* Cl adsorbed on clean Al(100), coverage 12.6 nm⁻², reaction HCl(g) → Cl(surface) + 1/2 H2(g), 1.27 nm² cell: RPBE//r2SCAN+rVV10 (remark: r2SCAN+rVV10 missed its lab check; a rebuilt layer, which a real surface needn't reach) mean reaction energy (from zero up to this coverage) -1.02 eV
* initially bare bixbyite In2O3(111), after replacing 0.6 O per nm² by 2 F each, reaction O(surface) + 2 HF(g) → 2 F(surface) + H2O(g), 1.78 nm² cell: rev-vdW-DF2//r2SCAN+rVV10 (remark: not checked against measurements) mean reaction energy (from zero up to this coverage) -1.99 eV
* wurtzite ZnO(0001), hydroxylated at 5.6 bridging OH per nm², with F substituted for 1.8 OH per nm², reaction OH(surface) + 1/2 F2(g) → F(surface) + 1/2 O2(g) + 1/2 H2(g), 1.08 nm² cell: HSE06//r2SCAN+rVV10 (remark: not checked against measurements; the polar slab has an unscreened field) mean reaction energy (from zero up to this coverage) -0.81 eV
* initially clean, siloxane-terminated α-quartz SiO2(0001) with 0.7 O/nm² replaced by Cl (2 Cl per O), reaction O(surface) + 2 HCl(g) → 2 Cl(surface) + H2O(g), 1.44 nm² cell: HSE06//r2SCAN+rVV10 (remark: not checked against measurements) mean reaction energy (from zero up to this coverage) 0.51 eV
* initially clean Ge(100)-p(2×2) with buckled dimers after adsorption of 12.5 F atoms per nm², reaction 1/2 F2(g) → F(surface), 1.28 nm² cell: r2SCAN+rVV10 (remark: this method missed its lab check on metals; a rebuilt layer, which a real surface needn't reach) mean reaction energy (from zero up to this coverage) -3.60 eV, mean reaction energy (from 9.4 per nm² up to this coverage) -3.44 eV
* initially bare Si0.5Ge0.5(100), with buckled dimers (p(2×2)), after adsorbing 13.1 Br per nm², reaction HBr(g) → Br(surface) + 1/2 H2(g), 1.23 nm² cell: r2SCAN+rVV10 (remark: this method missed its lab check on metals; a rebuilt layer, which a real surface needn't reach; one random arrangement of the alloy) mean reaction energy (from zero up to this coverage) -1.11 eV
* initially clean rutile TiO2(110) with 5.2 O atoms per nm² each replaced by 2 Br atoms, reaction O(surface) + Br2(g) → 2 Br(surface) + 1/2 O2(g), 1.15 nm² cell: rev-vdW-DF2//r2SCAN+rVV10 (remark: not checked against measurements; a rebuilt layer, which a real surface needn't reach; sensitive to the slab's thickness) mean reaction energy (from zero up to this coverage) 1.12 eV
* S adsorbed on clean Ru(0001), coverage 5.3 nm⁻², reaction S(g) → S(surface), 0.76 nm² cell: rev-vdW-DF2//r2SCAN+rVV10 (remark: r2SCAN+rVV10 missed its lab check) mean reaction energy (from zero up to this coverage) -5.78 eV